First-principles data

r2SCAN on r2SCAN+rVV10 geometries run on Ru(0001), with a quarter layer of O in hcp hollows (2×2), O atom (bonded to C, and to Ru of the surface; accepting an H bond from O) of intact adsorbed acetylacetone (enol), coverage 0.99 per nm² finished: initial-state Bader charge of O (no core hole) = -1.19 e, Bader charge of O with the core hole (hole charge included) = -0.75 e, change in adsorbate Bader electron population from the ground state to the core-hole state (overestimates electron transfer) = 0.68
HSE06 on r2SCAN+rVV10 geometries run on polar orthorhombic (Pca21) Hf0.5Zr0.5O2 with Y on 6.25% of the cation sites and compensating vacancies on 1.56% of the O sites, (001) film at -2% biaxial strain, one quasi-random Hf15Zr15Y2O63 cell (remark: not checked against measurements) finished: calculated bandgap (counting any defect levels) = 4.91 eV
harmonic transition-state theory on RPBE//rev-vdW-DF2 run on CH3C(O)CHC(O)O* → CH3C(CH)O* + CO2* on Cu(111) finished: log10 of the forward rate constant in s⁻¹ at 200 °C = 7.3, log10 of the forward rate constant in s⁻¹ at 300 °C = 8.5, log10 of the forward rate constant in s⁻¹ at 400 °C = 9.3, log10 k_b (s⁻¹ per site, unit coverages) at 300 °C = 0.8
r2SCAN+rVV10 run on layered hexagonal (held flat) AlN with compensating vacancies on 4.17% of the cation sites and compensating vacancies on 4.17% of the N sites, stress-free, Al46N46 cell finished: effective coordination number of Al = 4.5, d_mean(Al), bond length = 1.931 Å, effective coordination number of N = 4.5, d_mean(N), bond length = 1.932 Å
CCSD(T)//ωB97X-D3(BJ) run on gaseous Mg(allyl), name: (allyl)magnesium (remark: not checked against measurements) finished: VIE = 6.85 eV, IP_ad = 6.63 eV, EA_v = 0.93 eV, EA_adiab = 1.05 eV, VDE (anion) = 1.68 eV
ωB97M-V//ωB97X-D3(BJ) run on gas-phase reaction HfCl4 + HOSiH2OSiH2OH → Hf(OSiH2OSiH2OH)Cl3 + HCl, second reactant: a molecular model of a pair of neighbouring silanols; surface modeled: silica (remark: not checked against measurements; the new group bends back onto the metal, which a surface may not allow) finished: enthalpy change of the reaction at 298 K = -59.1 kJ/mol, free enthalpy of reaction Δ_rG at 100 °C and 1 bar = -45.4 kJ/mol, free enthalpy of reaction Δ_rG at 200 °C and 1 bar = -41.7 kJ/mol, free enthalpy of reaction Δ_rG at 300 °C and 1 bar = -38.2 kJ/mol, free enthalpy of reaction Δ_rG at 400 °C and 1 bar = -34.8 kJ/mol
r2SCAN run on amorphous mixed oxide of indium, gallium and zinc in the atomic proportions 1:4:1, In atom (bonded to 5 O; to 6 O without the defect; 3.66 Å from the defect) at interstitial H (charge -1; as H on metal; nearest metals Ga at 1.5 Å, Zn at 1.7 Å, Ga at 2.9 Å, Ga at 3.3 Å and Ga at 3.4 Å) (remark: not checked against measurements; a learned potential made the glass; usually not the lowest form at this charge; without the cell's charged background, about 0.2 eV higher per unit of positive charge; with the core hole its sign may differ) finished: In 1s XPS binding energy shift (initial-state approximation) referenced to the mean of all In sites in the defect-free film = -0.47 eV, In 1s binding energy shift in the initial-state approximation, relative to the same atom without the defect = -0.04 eV
HSE06 run on monoclinic hafnium dioxide (P21/c, No. 14), As_Hf defect, charge -2, spin 1/2, about C1 symmetry, nucleus: O with 3 Hf at 2.04 to 2.14 Å, 2.86 Å from the atom with the most spin (remark: this charge is never the stable one) finished: smallest-magnitude principal value of the ¹⁷O hyperfine tensor = -12.0 MHz, intermediate-magnitude principal value of the ¹⁷O hyperfine tensor = -12.1 MHz, largest-magnitude principal value of the ¹⁷O hyperfine tensor = -16.3 MHz, core contribution to the ¹⁷O Fermi contact term = 0.76 MHz